Computed values

Ta2MoN3 (P-6m2), As substituting for N (next to 6 Ta), 1 in 12 | GGA-PBEsol | ΔE_sub: 5.28 eV
PtNiGe2 (P21/m), (010) surface, 9.0 Å film | TASK | vacuum work function: 4.63 eV
Ta5Nb2C7 (R-3m), Ta-site vanadium (site 2 of 3), x_V = 20% | HSE | DOS within ~0.4 eV of EF: 0.289 states/eV per atom
ordered Sc0.5Ga0.5N (R-3m), (10-10) surface plane, 3.6-Å-thick slab | GAM | theoretical band-gap energy: 0.82 eV
NaH3O2 (Pbca), 2D form, layer number N = 1 | HISS | theoretical band-gap energy: 6.65 eV
Fe2Co (P-3m1) | GGA-PBEsol | spin polarization P close to the Fermi level: -34.38 % | Hill-averaged shear modulus GH: 106.3 GPa | polycrystalline Young's modulus (Hill): 273.9 GPa | C11: 385.1 GPa | C12: 148.2 GPa | C13: 120.8 GPa
Sc4FeZn3 (P4/mmm) | GGA-PBEsol | DOS within ~0.2 eV of EF: 0.783 states/eV per atom | Hill-averaged shear modulus GH: 43.64 GPa | polycrystalline Young's modulus (Hill): 113.1 GPa | C11: 141.6 GPa | C12: 64.52 GPa | C13: 76.64 GPa
ordered CdS0.75Se0.25 (P3m1), neutral V_Cd (site 3 of 4), 32 atoms per supercell, pure elements as reference | DFT-LDA (remark: doubtful: it includes the strain energy of another functional's geometry) | formation energy E_f: 4.01 eV
MgGa (Cmcm), In substituting for Mg, 1 in 12 | r²SCAN | lattice constant a: 4.053 Å | unit-cell parameter b: 9.630 Å | length of lattice vector c: 4.069 Å | average distance from the dopant site to its 7 nearest neighbors: 2.923 Å | volume change per atom: 0.970 %
ordered Ga0.4Al0.6As0.8Sb0.2 (Imm2) | HISS (remark: doubtful) | effective mass of electrons: 0.16 mₑ
ordered Mg2PtIn0.5Al0.5 (P-6m2), (11-20) surface plane, 4.5-Å-thick slab | r²SCAN | vacuum work function: 3.86 eV
KLi2AsBr6 (R-3), (11-20) surface plane, 13.4-Å-thick slab | HSE | ionization potential: 7.31 eV
Ba5Ag (P4/mmm), (110) surface, 5.9 Å film | r²SCAN | vacuum work function: 2.25 eV
CsCl-type LaAg | r2SCAN+SOC | DOS within ~0.4 eV of EF: 0.980 states/eV per atom
In7P6Sb (P1) | optB88-vdW | theoretical E_LUMO − E_HOMO: 0.030 eV
LaPdGe2Si (I4mm) | GGA-PBEsol | DOS within ~0.2 eV of EF: 0.263 states/eV per atom | Hill-averaged shear modulus GH: 47.30 GPa | polycrystalline Young's modulus (Hill): 123.5 GPa | C11: 162.7 GPa | C12: 77.36 GPa | C13: 80.88 GPa
CdSe (P42/mnm), (001) surface, 8.6 Å film | HSE | conduction band minimum below the vacuum level: 3.96 eV [observed: CdSe (P63mc): electron affinity = 4.95 eV (approximate value)]
BeCdSn2As4 (I-4), Si_Sn (site 2 of 2), 1 out of 8 | GGA-PBEsol | theoretical max. energy gap near EF: 0.228 eV | theoretical E_LUMO − E_HOMO: 0.228 eV
PtAgCu2 (I4/mmm), (100) surface plane, 6.0-Å-thick slab | r²SCAN (remark: doubtful) | DOS within ~0.2 eV of EF: 0.283 states/eV per atom
Ba4BiI5 (Immm), neutral V_I (6-fold site), 30 atoms per supercell, pure elements as reference | r²SCAN | formation energy E_f: 3.76 eV
kotulskite (PdTe) (P63/mmc), (10-10) surface plane, 10.8-Å-thick slab | GGA-PBEsol | DOS within ~0.2 eV of EF: 0.472 states/eV per atom
LaNiBi (F-43m), (110) surface plane, 9.4-Å-thick slab | HSE | theoretical smallest direct gap: 0.766 eV
CrCo2Ga (P4/mmm), neutral V_Co, 32 atoms per supercell, pure elements as reference | r²SCAN | formation energy E_f: 1.43 eV
KInCl3 (R-3) | MACE-MPA-0 (machine-learned potential) | bulk elastic modulus: 16 GPa
ordered W0.5Mo0.5CuAl4 (P312), Zn_Al (next to 6 Al, 3 Cu and 3 W), 1 out of 24 | GGA-PBEsol | ΔE_sub: 0.45 eV
Li2O (Fm-3m), Ru substituting for Li, 1 in 32 | HSE (remark: doubtful: two programs disagree under PBEsol) | maximum spin magnetic moment on a single atom: 2.235 μB
Ag3Cu (P4/mmm), (110) surface plane, 4.0-Å-thick slab | r²SCAN | surface energy σ: 1.11 J m⁻²
Li2TlMnBr6 (P-1) | HSE | theoretical band-gap energy: 0.69 eV
Pt3PdNi4 (P4mm), (110) surface, 9.5 Å film | EAM (force field) | surface energy σ: 2.25 J m⁻²
WO3 (Pbcm), N_O (site 1 of 3), 1 out of 24 | GGA-PBEsol | total magnetization of the cell: 1 μB | maximum spin magnetic moment on a single atom: 0.517 μB
Zr5Pt (Cmmm) | PET-OMat-S (machine-learned potential) | Debye characteristic temperature from elastic data: 185.5 K
Mg2Y3Au3In (Cm), Hg_Au (next to 2 In, 4 Mg and 3 Y), 1 out of 9 | SOGGA (remark: doubtful: it includes the strain energy of another functional's geometry) | ΔE_sub: 0.59 eV